Formula, Space group, Case, Functional, Result, lab value
tetragonal inverse spinel GeO4Zn2, -, -, r2SCAN+rVV10, magnetization M 0.00 Bohr magnetons per atom, -
tetragonal AgBeLiS4Si, I-4, point defect P_S, "the study of a defect (r2SCAN, along one configuration coordinate)", acceptor-related photoluminescence bandwidth (room temperature) 0.37 eV; Huang–Rhys parameter S of the defect center 6.8, -
tetragonal As2CsIr2, I4/mmm, -, r²SCAN, mean atomic volume 24.1 A^3/atom, -
SrIn2P2, P63/mmc, -, HSE06, calculated smallest direct gap 1.02 eV; calculated band gap with SOC 1.02 eV, -
tetragonal O4SiSn, I41md, -, a fit to the RPA's screening (on r2SCAN's bands), screening parameter μ 1.51 Å⁻¹, -
(001)-oriented monoclinic Te2V surface, C2/m, -, r2SCAN+rVV10, specific surface energy 0.20 J m⁻², -
BiMgAsBr2, R3m, -, HSE06+D3, magnetization M 0.00 Bohr magnetons per atom, -
tetragonal AlIr4Ti3, I4/mmm, -, r²SCAN, ρ_calc 13.38 g/cm^3; E_hull (compound itself excluded from the hull) 51 meV/atom; cohesive energy 6.73 eV/atom; electronic density of states at the Fermi level N(E_F) 0.62 per eV per atom, -
monoclinic Ca2HfMgO8Sc2, P21/c, -, HSEsol, mean atomic volume 11.4 A^3/atom, -
triclinic AsBa4LaS16Sr12, P-1, "neutral point defect v_S, μ_S at the S-rich limit", r2SCAN+rVV10, energy of formation 5.36 eV, -
monoclinic Cl5Nb, C2/m, -, r2SCAN+rVV10, ρ_calc 2.88 g/cm^3; E_hull (compound itself excluded from the hull) -195 meV/atom; cohesive energy 3.80 eV/atom, "density 2.78 g/cm³ (monoclinic, calculated from X-ray cell)"
Mg2InVN4, I-42m, (112) surface, r2SCAN+rVV10, specific surface energy 2.17 J m⁻², -
Pd9Si2, Pnma, -, r²SCAN, mean atomic volume 14.6 A^3/atom, -
CeNi2O4, P4/nmm, -, r2SCAN+U, compression modulus 167 GPa, -
FeIrP6, C2/m, -, HSE06, calculated bandgap energy 0.00 eV, -
Y2Zr2N3, R-3m, -, r²SCAN, magnetization M 0.00 Bohr magnetons per atom, -